{"formula": "Ta(NtBu)(NEt2)3 adsorbed on bare TiN(100)", "case": "coverage 0.56 per nm², intact", "xc": "vdW-DF2", "remark": "the same calculation in r2SCAN+rVV10 missed its lab check", "adsorption energy (negative if bound) [eV]": -0.39}
{"formula": "amorphous Ga-Zn mixed oxide with a molar Ga-to-Zn ratio of 1:1", "case": "Zn atom (neighbours O at 1.88, 1.94 and 1.95 Å; nearest metal Zn at 2.82 Å; 2.14 Å from the defect) at an O vacancy (charge +1; the missing O was bonded to 4 Zn; nearest metals Zn at 1.9 Å, Zn at 1.9 Å, Zn at 2.1 Å, Zn at 2.8 Å and Ga at 3.3 Å)", "xc": "LAK on r2SCAN geometries", "remark": "not checked against measurements; a learned potential made the glass; the isotropic part lacks core polarization; this form is never the stable one in HSE06", "isotropic value of the ⁶⁷Zn hyperfine A tensor [MHz]": 10.0, "smallest-magnitude principal value of the ⁶⁷Zn hyperfine tensor [MHz]": 6.1, "intermediate-magnitude principal value of the ⁶⁷Zn hyperfine tensor [MHz]": 9.4, "⁶⁷Zn hyperfine coupling Azz (largest-magnitude principal value) [MHz]": 14.5}
{"formula": "H-terminated Si(110) (one H per surface Si atom)", "case": "etch step (*Si)(*SiH)2SiH + H2O(g) + H2O(g) → (*Si)(*SiH)SiH(OH) + *SiH2 + H2O(g) (H2O breaking the Si-Si chain bond, with a second H2O as the proton's relay), 1.25 nm² cell", "xc": "HSE06-D3(BJ)//r2SCAN+rVV10", "remark": "not checked against measurements", "total binding energy of the two coadsorbed reactants relative to the free molecules and surface (negative if bound) [eV]": -0.49, "overall reaction energy (isolated reactants to isolated products) [eV]": 0.32, "energy of reaction from infinitely separated reactants to surface-bound products prior to desorption [eV]": 0.00, "desorption energy E_des of the volatile product [eV]": 0.32}
{"formula": "4H-silicon carbide", "case": "Si self-interstitial (Si_i), 4H polytype, charge -2, C1 symmetry, local vibrational mode: the highest of 4 found about its light atoms, mostly of atoms other than the defect's Si", "xc": "PBEsol at r2SCAN's lattice", "remark": "further local modes may be missing; may lie within the host's longitudinal optical band", "ν_harm [cm⁻¹]": 949}
{"formula": "amorphous InGaZnO4 of low density (5.53 g/cm³)", "case": "O atom (bonded to 1 In and 2 Ga; 2.81 Å from the defect) at interstitial H (charge -1; as a hydroxyl; nearest metals Ga at 2.2 Å, Zn at 2.4 Å, In at 2.7 Å, Ga at 2.8 Å and Zn at 2.9 Å)", "xc": "r²SCAN", "remark": "not checked against measurements; a learned potential made the glass; metals trap two of the electrons, and in HSE06 such forms are almost never as stable as charge +1; includes a lasting rearrangement of the glass; without the cell's charged background, about 0.2 eV higher per unit of positive charge; with the core hole its sign may differ", "initial-state O 1s binding energy relative to the average for oxygen in the defect-free film [eV]": -0.33, "initial-state chemical shift of the O 1s XPS binding energy from the same atom's defect-free value [eV]": -0.41}
{"formula": "disilicon dinitride oxide", "case": "O primary knock-on atom (PKA), sinoite structure, axes c < b < a, bonded to 2 Si, 200-atom cell at 0 K, kicked along [0.31 -1 -0.4], 80° from pointing at a bonded neighbour, on a line that passes 0.8 Å from the N atom 4.1 Å ahead, one trajectory after a recoil of 13.1 eV", "xc": "r²SCAN", "remark": "not checked against measurements", "highest potential energy of any trajectory frame, referenced to the ideal crystal [eV]": 11.26}
{"formula": "C2H4 adsorbed on the Si/Ti-terminated Ti5Si3(0001) surface", "xc": "rev-vdW-DF2", "remark": "the program warned about an electronic state", "closest C(ads)–Ti(surf) contact [Å]": 2.15, "closest H(ads)–Ti(surf) contact [Å]": 2.06, "longest intra-adsorbate C-H bond length [Å]": 1.14, "C–C bond length in the adsorbate [Å]": 1.48}
{"formula": "o-Hf0.5Zr0.5O2 (Pca2₁, polar)", "case": "stress-free, one quasi-random Hf16Zr16O64 cell, uniform polarization reversal with oxygen crossing the cation planes, through Pbcm", "xc": "HSE06 on r2SCAN+rVV10 geometries", "remark": "not checked against measurements", "polarization reversal barrier [meV per formula unit]": 181.5}
{"formula": "Si3N4(0001) (β phase, NH2: 6.0 nm⁻², NH: 6.0 nm⁻²)", "case": "surface N atom (bonded to 2 H and Si, and to Al of the adsorbate; donating an H bond to N; 0.1 Å above the adsorbate-free surface's top heavy atom) beside intact adsorbed Al(NMe2)3, coverage 0.67 per nm²", "xc": "r2SCAN+rVV10", "shortest N–H bond [Å]": 1.02, "N-H bond length (max) [Å]": 1.03, "d(N–Si) [Å]": 1.80, "d(N–Al_ads) [Å]": 2.00, "donated H-bond length (H···N) [Å]": 2.04}
{"formula": "a-SiO2 (4.1 OH/nm²)", "case": "reaction O-H* + Ru(EtCp)2 → O-Ru(EtCp)* + EtCpH (Ru(EtCp)2 = bis(ethylcyclopentadienyl)ruthenium) at a full inhibitor layer of (diethylamino)trimethylsilane (bound by SiMe3(NEt2) + H* → SiC3H9* + C4H11N; 2.8 per nm²), less one molecule per cell,, 1.45 nm² cell", "xc": "r2SCAN+rVV10", "remark": "one patch of a glass that a learned potential made; the slab has a lower form", "d(H–C) of the reacting pair at the TS [Å]": 1.36, "d(Ru–O) of the reacting pair at the TS [Å]": 2.21, "d(O–H) of the reacting pair at the TS [Å]": 1.25, "shortest of 5 reacting Ru–C distances in the TS geometry [Å]": 2.15, "reacting Ru-C distance at the transition state, longest of 5 [Å]": 2.93}
{"formula": "gaseous InCpMe", "case": "name: (cyclopentadienyl)(methyl)indium", "xc": "binary-encounter-Bethe (BEB) theory on Hartree-Fock orbitals with an ωB97M-V threshold", "remark": "not checked against measurements", "maximum total electron ionization cross section σ_max [Å²]": 18.6, "electron energy E_max at peak ionization cross section [eV]": 71}
{"formula": "aluminum", "sg": "#225", "case": "Ta_Al-O_i pair, 108-site supercell", "xc": "RPBE on rescaled r2SCAN geometries", "remark": "not checked against measurements; takes r2SCAN's k-mesh correction, which is too large for this functional; the interaction reaches far, so further shells and periodic images may matter", "binding energy of the lowest-energy configuration found (positive = attractive) [eV]": 0.110}
{"formula": "loss of H⁺ from [Ru(OH)(H2O)5]²⁺ to form [Ru(OH)2(H2O)4]⁺ in aqueous solution", "xc": "ωB97M-V/C-PCM//B3LYP-D4 with no outer waters and a literature proton hydration energy", "remark": "the same calculation in ωB97M-V/SMD missed its lab check", "negative base-10 logarithm of the acid dissociation constant at 25 °C": -5.2}
{"formula": "Al-terminated γ-TiAl(110) surface reaction TiI4* + Al(N(CH3)2)3* → TiI3* + Al(N(CH3)2)3I*", "xc": "harmonic transition-state theory on rev-vdW-DF2", "remark": "this method missed its lab check on barriers; the program warned about an electronic state; close to its periodic image, so may depend on the cell's size", "lg(k_rev/s⁻¹) at 300 °C, site-normalised, unit coverages": 3.4}
{"formula": "elementary step Ru(CO)4* + * → Ru(CO)3* + CO* on Al-terminated RuAl(100)", "xc": "harmonic transition-state theory on rev-vdW-DF2", "remark": "this method missed its lab check on barriers; it probably has a faster way to split", "log10 k_fwd (s⁻¹) at 200 °C": 12.2, "log10 k_fwd (s⁻¹) at 300 °C": 12.2, "log10 k_fwd (s⁻¹) at 400 °C": 12.3, "lg(k_rev/s⁻¹) at 300 °C, site-normalised, unit coverages": 5.9, "log10 of the probability of reaction per surface impingement from the gas at 300 °C": 0.0}
{"formula": "RuO(CH2CHCHCH2)* dissociation into RuO* and CH2CHCHCH2* on Ru(10-15)", "xc": "optB88-vdW//rev-vdW-DF2", "remark": "the same calculation in rev-vdW-DF2 missed its lab check; a bond is so stretched that an adsorbate may be little more than its pieces; the path may not begin at the reactant's pose; no saddle, as the path falls straight to the products", "barrier along the proposed path, relative to the adsorbed reactant [eV]": 0.21}
{"formula": "amorphous In-Ga oxide (In:Ga = 1:2)", "case": "Ga atom (neighbours O at 1.86, 1.86, 1.87 and 1.98 Å; H at 1.81 Å; nearest metal In at 2.97 Å; 1.81 Å from the defect) at interstitial H (charge -1; as H on metal; nearest metals Ga at 1.8 Å, In at 1.9 Å, In at 2.7 Å, Ga at 2.9 Å and Ga at 3.4 Å)", "xc": "HSE06 ΔSCF on r2SCAN geometries", "remark": "not checked against measurements; a learned potential made the glass; usually not the lowest form at this charge; without the cell's charged background, about 0.2 eV higher per unit of positive charge", "core-electron binding energy shift ΔCEBE of Ga 2p from the Ga mean in the defect-free film [eV]": -0.61}
{"formula": "an isolated pair of neutral F and Sb atoms", "case": "lowest electronic state found, relative to the separate atoms", "xc": "scalar-relativistic r2SCAN", "remark": "not checked against measurements", "pair potential V(r) at r = 1.8 Å [eV]": -4.063}
{"formula": "tantalum nitride", "sg": "#189", "case": "neutral missing Ta atom (VTa), the lowest of the inequivalent Ta sites, removed Ta referred to the pure element", "xc": "r²SCAN", "remark": "not checked against measurements", "E_f [eV]": 3.16}
{"formula": "clean C54-TiSi2(001) surface", "case": "reaction Ru(chd)(CO)3 → C9H7O3Ru* + H* (by C-H scission; Ru(chd)(CO)3 = tricarbonyl(1,3-cyclohexadiene)ruthenium), 1.57 nm² cell", "xc": "r2SCAN+rVV10", "remark": "the slab has a lower form", "net Bader charge of the reacting Ti atom at the TS [e]": 1.38, "net Bader charge of the reacting C atom at the TS [e]": -0.45, "net Bader charge of the reacting H atom at the TS [e]": -0.42}
{"formula": "gas-phase reaction GeCp2 + H2O → GeCp(OH) + CpH", "xc": "ωB97M-V//PBE0-D3(BJ)", "remark": "not checked against measurements; the barrier from the reactants' complex may be much higher", "single-step enthalpy barrier at 298 K from separated reactants [kJ mol⁻¹]": 50.1, "GTS − ΣG(separated reactants) at 298 K and 1 bar, one step [kJ mol⁻¹]": 98, "GTS − ΣG(separated reactants) at 500 K and 1 bar, one step [kJ mol⁻¹]": 131, "GTS − ΣG(separated reactants) at 700 K and 1 bar, one step [kJ mol⁻¹]": 164}
{"formula": "hydroxyl-covered β-Ga2O3(010) surface bearing 5.8 terminal and 5.8 bridging OH groups nm⁻²", "case": "reaction O-H* + Sn(tBu)(NMe2)3 → O-Sn(tBu)(NMe2)2* + HNMe2 (first ligand exchange), 1.37 nm² cell", "xc": "HSE06-D3(BJ)//r2SCAN+rVV10", "remark": "not checked against measurements; includes a rearrangement after desorption; other bonds change too", "desorption energy of the gas-phase product [eV]": -0.10}
{"formula": "the gas-phase ion-pair formation e⁻ + SiH2MeCl → SiH2Cl⁺ + CH3⁻ + e⁻", "xc": "B2GP-PLYP-D3(BJ)//ωB97X-D3(BJ)", "remark": "not checked against measurements", "0 K thermochemical threshold energy [eV]": 11.66}
{"formula": "bare rutile TiO2(110)", "case": "surface Ti atom (bonded to 5 O; 1.4 Å below the surface's top heavy atom; one of 6 alike)", "xc": "r2SCAN ΔSCF on r2SCAN+rVV10 geometries", "remark": "its calibration, in a metal, may not carry over; less sure, as electrons probably drifted into a level that the hole pulls down; less sure for a transition metal in a compound", "Ti 2p3/2 core ionization energy (vacuum-level reference, calibrated using one measured peak) [eV]": 463.79}